Calculated properties

Within PBE, the NiCuAl(11-20) surface in P3m1 (slab thickness = 4.0 Å) is found to have a surface formation energy of 1.56 J/m².
The (111) surface of cubic SrF2 in Fm-3m (13.3 Å film) was studied in HSE06@PBE, where its calculated energy gap equals 8.49 eV.
the wurtzite aluminium nitride(10-10) surface (slab thickness = 13.6 Å) was studied in r2SCAN, where its calculated lowest direct bandgap equals 3.251 eV. In the lab, bulk AlN (P63mc) shows a band gap of 6.23 eV (300 K).
La3LuO6 in Cm was studied in r2SCAN, where its volume per atom equals 15.6 Å³ per atom.
the ordered RbBr0.5I0.5(110) surface in P4/mmm (slab thickness = 17.7 Å) was studied in PBEsol, where its E_vac − E_CBM equals 1.75 eV.
Within SevenNet-l3i5 (machine-learned potential), a neutral Se self-interstitial in ordered GaTe0.5Se0.5 in P-6m2 (32-atom supercell, referenced to the pure elements) (remark: doubtful: it includes the strain energy of another functional's geometry) is found to have a formation energy E_f of 1.58 eV.
Within r2SCAN, the C16 Zr2Fe(101) surface (slab thickness = 8.3 Å) is found to have a surface formation energy of 1.93 J/m².
the δ-AuSn(10-10) surface in P6_3/mmc (slab thickness = 3.8 Å) was studied in PBEsol, where its vacuum work function equals 4.39 eV.
Within r2SCAN, the ordered Hf0.5Zr0.5N(001) surface in Pmmn (slab thickness = 11.0 Å) (remark: doubtful: it includes the strain energy of another functional's geometry) is found to have a surface formation energy of 2.17 J/m².
Within MACE-MPA-0 (machine-learned potential), SrCaZrTiO6 in I-4 (remark: doubtful: the cell and its end members may not have kept one structure) is found to have a formation energy referenced to the I4/m phases of Sr2ZrTiO6 and Ca2ZrTiO6 of 1.055 meV per atom.
Within r2SCAN, the ZB gallium monoarsenide(110) surface (slab thickness = 18.3 Å) is found to have an ionisation energy of 5.18 eV. In the lab, it shows an ionisation energy of 5.47 eV ((110) face, 300 K, photoelectric threshold).
the ordered Ga0.5Al0.5N(11-20) surface in R3m (slab thickness = 7.9 Å) was studied in LDA, where its ionisation energy equals 5.84 eV.
Within PBE, the TiWRh2(110) surface in P4/mmm (slab thickness = 7.9 Å) is found to have a surface formation energy of 2.53 J/m².
A sheet of 2H-SnS2 in P-3m1 (1 layer) was studied in optB88-vdW, where its E_vac − E_CBM equals 5.78 eV. Measurements on SnS2 (P-3m1) find an electron affinity of 4.16 eV (single crystal, 300 K, slight surface contamination, possible band bending, XPS and IPES).
Within PBE+D3, the (100) surface of monoclinic GaAlO3 in C2/m (5.8 Å film) is found to have an ionisation energy of 6.88 eV.
Ti4TaSiGe6 in P2 was studied in PBEsol, where its volume per atom equals 15.6 Å³ per atom.